Simulation summary

Task: estimate the r2SCAN molecular dynamics result for a lattice Sb atom given an initial recoil energy in antimony telluride (tetradymite structure, PKA bonded to 6 Te, 140-atom supercell at 0 K, r2SCAN+rVV10 lattice, recoil along [-0.38 -0.62 1 0.15], 31° from the nearest bond direction, impact parameter 1.5 Å with the Te atom 2.6 Å ahead).
Answer: maximum excursion d_max of the primary knock-on atom (PKA) following a recoil of 6.91 eV 2.28 Å, maximum excursion d_max of the primary knock-on atom (PKA) following a recoil of 7.57 eV 2.87 Å and maximum excursion d_max of the primary knock-on atom (PKA) following a recoil of 8.29 eV 3.13 Å

Task: estimate the r2SCAN molecular dynamics result for a lattice Hf atom given an initial recoil energy in hafnium oxide (baddeleyite, monoclinic angle β = 99°, a < b < c, 7 O nearest neighbours, 192-atom box at 0 K, PKA kicked along [-1 -0.09 0.02], 47° off the direction to a bonded neighbour, path passing 0.8 Å from the O atom 3.5 Å in front).
Answer: maximum excursion d_max of the primary knock-on atom (PKA) following a recoil of 35.7 eV 3.43 Å, maximum excursion d_max of the primary knock-on atom (PKA) following a recoil of 42.8 eV 3.69 Å, maximum excursion d_max of the primary knock-on atom (PKA) following a recoil of 46.9 eV 3.81 Å and maximum excursion d_max of the primary knock-on atom (PKA) following a recoil of 51.4 eV 4.86 Å

Task: estimate the r2SCAN molecular dynamics result for a lattice Al atom given an initial recoil energy in aluminum fluoride (α-AlF3 structure, bonded to 6 F, 176-atom supercell at 0 K, recoil about 3° from [10-10] and 40° from the nearest bond direction, passing 1.1 Å from the F atom 1.4 Å ahead).
Answer: maximum excursion d_max of the primary knock-on atom (PKA) following a recoil of 88.7 eV 6.89 Å

Q: What does r2SCAN molecular dynamics give for a lattice Ga atom given an initial recoil energy in gallium phosphide (F-43m) ([0.27 -0.77 1] knock-on in a 144-atom cell at 0 K, 4-fold coordinated by P, launched 48° from the vector to a bonded neighbour, initial line of flight passing 0.9 Å from the Ga atom 3.8 Å ahead)?
A: The maximum excursion d_max of the primary knock-on atom (PKA) following a recoil of 6.91 eV is 2.20 Å, the maximum excursion d_max of the primary knock-on atom (PKA) following a recoil of 8.29 eV is 2.47 Å, the maximum excursion d_max of the primary knock-on atom (PKA) following a recoil of 9.95 eV is 2.78 Å, the maximum excursion d_max of the primary knock-on atom (PKA) following a recoil of 11.9 eV is 3.26 Å, the maximum excursion d_max of the primary knock-on atom (PKA) following a recoil of 13.1 eV is 4.71 Å and the maximum excursion d_max of the primary knock-on atom (PKA) following a recoil of 14.3 eV is 4.89 Å.

Q: What does r2SCAN molecular dynamics give for a recoiling O atom in InGaZnO4 (layered, Ga/Zn-ordered structure, axes b < a < c, bonded to 2 Ga and 2 Zn, 182-atom cell at 0 K, kicked about 3° off [-100], 58° from pointing at a bonded neighbour, on a line that passes 0.5 Å from the Ga atom 3.9 Å ahead)?
A: The maximum excursion d_max of the primary knock-on atom (PKA) following a recoil of 11.9 eV is 2.48 Å, the maximum excursion d_max of the primary knock-on atom (PKA) following a recoil of 14.3 eV is 2.60 Å, the maximum excursion d_max of the primary knock-on atom (PKA) following a recoil of 17.2 eV is 2.70 Å and the maximum excursion d_max of the primary knock-on atom (PKA) following a recoil of 20.6 eV is 3.01 Å.